Computed values

Cs<sub>2</sub>SiI<sub>6</sub> [Fm-3m, no. 225] by r²SCAN+rVV10 => bulk modulus K 14 GPa